Calculated properties

compound	symmetry	method	calculated minimum direct band gap [eV]
trigonal CsZnInCl6	P312, No. 149	DD-r2SCANH	7.140
Bi2SbGaS6	R3m	rVV10	0.485